## Ge, Pt at a substitutional site (Pt_{Ge}), at the measured lattice, charge +1, spin 1/2, about C3v symmetry, nucleus: Ge with 4 Ge at 2.45 to 2.46 Å, 6.21 Å from the atom with the most spin, mean of 3 alike
r2SCAN on HSE06 geometries results
remark: sensitive to the k-mesh; the isotropic part lacks core polarization
isotropic ⁷³Ge hyperfine coupling a: -11.1 MHz
axial ⁷³Ge hyperfine coupling b (A∥ = a + 2b): -0.96 MHz